Computed values

Compound & Symmetry & Functional & Remark & E$_f$ [eV per atom] \\
\hline
V3Cr5 & P4/mmm & GGA-PBEsol & - & -0.1 \\
rhombohedral HfSn$_2$SiO$_6$ & No. 146 & rVV10 & - & -2.4 \\
orthorhombic InAl$_3$P$_2$As$_2$ & No. 25 & GGA-PBEsol & - & -0.4 \\
hexagonal ScYCS & No. 186 & DFT-LDA & - & -1.4 \\
tetragonal AgPdSr$_2$ & No. 123 & r²SCAN & - & -0.4 \\
trigonal SnHfSe$_2$Te$_2$ & No. 164 & OFR2 & doubtful: it includes the strain energy of another functional's geometry & -0.7 \\
VTe2 & P-3m1 & DFT-LDA & doubtful & -0.3 \\
tetragonal IrLaYSr$_2$ & No. 123 & HSE & - & 0.0 \\